First-principles data

| Crystal | Symmetry | Theory | Remark | Result | experiment |
|---|---|---|---|---|---|
| Ca2MgPt2Sn3 | Cm, No. 8 | r2SCAN | - | Pt 5d orbital occupancy per atom 9.2; centroid of the occupied Pt 5d PDOS (EF = 0) -3.61 eV; Sn 5s orbital occupancy per atom 1.6; centroid of the occupied Sn 5s PDOS (EF = 0) -7.66 eV; Sn 5p orbital occupancy per atom 3.2; centroid of the occupied Sn 5p PDOS (EF = 0) -3.12 eV | - |
| ZnS | P3m1, No. 156 | r2SCAN | - | shear modulus 35.6 GPa; Young's modulus 92.8 GPa; Poisson's ratio ν 0.30; ρ 4.13 g/cm³; K 78.5 GPa; universal anisotropy index (5G_V/GR + KV/KR − 6) 0.24 | ZnS (F-43m): Young's modulus = 74 GPa (polycrystal, standard CVD); ZnS (phase not stated): density = 4.079 g/cm³ (300 K), bulk modulus = 77.1 GPa; ZnS (sphalerite, F-43m): shear modulus = 31.5 GPa (298 K), Poisson's ratio = 0.31 (isotropic polycrystal average) |
| Rb3Sr(BO3)2 | P-3m1 | r2SCAN | - | mean Rb Bader volume 26.4 Å^3; mean Sr Bader volume 16.7 Å^3; mean B Bader volume 1.7 Å^3; mean O Bader volume 18.5 Å^3 | - |
| Nd3NiAlS7 | P6_3, No. 173 | r2SCAN | - | ab-plane hole mass 2.4 m_0; m*h,∥c 4.4 m_0 | - |
| La5NS4 | R-3m | r2SCAN | - | S 3p orbital occupancy per atom 4.5; centroid of the occupied S 3p PDOS (EF = 0) -4.57 eV | - |
| La5Ag2Ga2 | Cmce | r2SCAN | - | mean La Bader volume 26.9 Å^3; mean Ag Bader volume 35.5 Å^3; mean Ga Bader volume 30.9 Å^3 | - |
| BaAg2SiSe2S2 | Fmm2, No. 42 | r²SCAN+rVV10 shifted to the HSE06 gap | - | calculated absorption edge offset above Eg 1.25 eV; direct-transition absorption onset at α = 10 × 10⁴ cm⁻¹ 3.34 eV; direct-transition absorption coefficient α(589 nm) 0.00 per μm; ideal solar cell efficiency for a 0.5 μm thick absorber with direct absorption only 3.7 % | - |
| tetragonal BaGd2Mn2O7 | P4_2/mnm, No. 136 | r²SCAN+U | - | mean Ba Bader volume 21.0 Å^3; mean Gd Bader volume 14.5 Å^3; mean Mn Bader volume 7.7 Å^3; mean O Bader volume 12.7 Å^3 | - |
| TlLa2ScO6 | P2_1/c, No. 14 | r2SCAN | - | electron effective mass 0.99 m_0 | - |
| SrSnS2 | P2_1/c, No. 14 | HSE06 | - | calculated Eg (direct) 2.01 eV; calculated band gap with SOC 1.82 eV; calculated Eg^dir (with SOC) 1.95 eV | - |
| MnRhPdZn | F-43m, No. 216 | r2SCAN | - | Zn 3d orbital occupancy per atom 10; centroid of the occupied Zn 3d PDOS (EF = 0) -7.05 eV | - |
| GaCl | C2/m, No. 12 | r²SCAN+rVV10 | - | me* (12° from [100]) 0.37 m_0; conduction-band effective mass along b 0.52 m_0; electron effective mass in a direction tilted 12 degrees from the perpendicular to the ab plane 1.0 m_0 | - |
| LiSc3Ru2 | P4/mmm | r2SCAN | - | ρλ product along the least favorable axis 17.8 ×10⁻¹⁶ Ω m² | - |
| Na3Ag3P2 | R-3m, No. 166 | HSE06 | - | calculated Eg (direct) 1.09 eV; calculated band gap with SOC 0.78 eV | - |
| Y2Pt4Ge3Sb | P-4m2, No. 115 | r2SCAN | - | density of states at the Fermi energy including spin-orbit interaction 0.55 per eV per atom | - |
| ZrNi2Ir | P4/mmm, No. 123 | r2SCAN | - | volume-normalised absorption cross-section of a small spherical particle in water over 400–700 nm 7.2 μm²/μm³; volume-normalised absorption cross-section of a small spherical particle in water over 700–1350 nm 3.1 μm²/μm³ | - |
| LiPaSeS2 | P2_1/m, No. 11 | r²SCAN shifted to the HSE06 gap | - | calculated absorption edge offset above Eg 0.22 eV; direct-transition absorption onset at α = 10 × 10⁴ cm⁻¹ 2.05 eV; direct-transition absorption coefficient α(589 nm) 15 per μm; ideal solar cell efficiency for a 0.5 μm thick absorber with direct absorption only 26.4 % | - |
| LaYCuZn | F-43m | r2SCAN | - | λ at the reflectance dip 510 nm; R_min at the reflectivity dip 41 % | - |
| NbFe | Pm-3m | r2SCAN | - | first-neighbor distance r(Nb–Fe) 2.67 Å | - |
| V2WAl | P4/mmm, No. 123 | r2SCAN | - | DOS(EF) 0.72 per eV per atom | - |
| Rb2AuSbS4 | Pbcm | r²SCAN+rVV10 | - | hydrostatic pressure coefficient of the energy gap -124 meV/GPa; calculated derivative of the band gap with respect to ln V 2.18 eV; calculated change in the smallest direct energy gap per unit volumetric strain 1.83 eV; K 17.6 GPa | - |
| Fr2TlYbF6 | Fm-3m | r2SCAN | - | magnetization M 0.1 Bohr magnetons per atom | - |
| C15H15ClCuN3 | Cmc2_1, No. 36 | HSE06 | - | calculated Eg (direct) 3.32 eV; calculated band gap with SOC 3.27 eV | - |
| Ca3In2As4 | Pnnm, No. 58 | r²SCAN+rVV10 | - | single-crystal elastic constant C44 45.0 GPa; single-crystal elastic constant C55 37.4 GPa; single-crystal elastic constant C66 26.4 GPa | - |
| ordered Hg0.4Cd0.6Se0.2S0.8 | I-4m2, No. 119 | r²SCAN+rVV10 | - | n-type DOS effective mass 0.080 m_0; 300 K effective density of conduction-band states NC 5.7e+17 per cm³; energy offset of the second conduction band from the first 1.96 eV; effective hole mass 0.81 m_0; hole density-of-states effective mass 1.9 m_0; NV (300 K) 6.5e+19 per cm³ | - |
| SrBiAlS4 | P2_1/m, No. 11 | r²SCAN+rVV10 shifted to the HSE06 gap | - | refractive index along the b axis at 589 nm 2.77; refractive index at 589 nm in a direction 35° from the a axis 2.85; index of refraction at 589 nm for light polarized 18° from the c-axis 2.89 | - |
| V2Ni5Pt2 | P-1, No. 2 | r2SCAN | - | principal EFG component Vzz at the V site 1.40 ×10²¹ V/m²; electric field gradient asymmetry η at the vanadium nucleus 0.77; modulus of the vanadium nuclear quadrupole coupling e²Qq/h 1.76 MHz; highest zero-field quadrupole resonance frequency of the V nuclei 0.353 MHz | - |
| M'-DyTaO4 | - | r²SCAN shifted to the HSE06 gap | 4f levels left out | direct-transition absorption onset at α = 1 × 10⁴ cm⁻¹ 6.12 eV; calculated absorption edge offset above Eg 0.44 eV; direct-transition absorption onset at α = 10 × 10⁴ cm⁻¹ 6.35 eV; direct-transition absorption coefficient α(589 nm) 0.00 per μm; ideal solar cell efficiency for a 0.5 μm thick absorber with direct absorption only 0.0 % | - |
| CoNiIr2 | I-4m2, No. 119 | r²SCAN + spin-orbit coupling | - | magnetocrystalline anisotropy K 2.46 MJ/m³; magnetic anisotropy energy (MAE) 0.77 meV per magnetic atom | - |
| CaLaPd8B2 | P6/mmm | r2SCAN | - | interband ε2 at 0.5 eV 48; interband ε2 at 0.75 eV 39; interband ε2 at 1 eV 40; interband ε2 at 1.25 eV 31; interband ε2 at 1.5 eV 29; interband ε2 at 2 eV 22 | - |
| ordered Rb0.5Li0.5AgCl2 | I222, No. 23 | r2SCAN | - | r2SCAN gap without SOC 2.06 eV | - |
| Pd6Cu2In | C2/m, No. 12 | r2SCAN | - | real dielectric function ε1(633 nm) -11; optical dielectric constant (imaginary part, 633 nm) 19 | - |